1. clean RuAl(110), surface Ru atom (bonded to 6 Al and 4 Ru, and to F of the adsorbate; level with the adsorbate-free surface's top heavy atom) beside reacted HF (split into F (on Al and Ru) and H (on Ru)), surface concentration Γ = 1.00 nm⁻²: RPBE ΔSCF on r2SCAN+rVV10 geometries (remark: its lab check passed, but had no case like this; other products may be lower) Ru 3d5/2 CLS relative to the substrate component -0.16 eV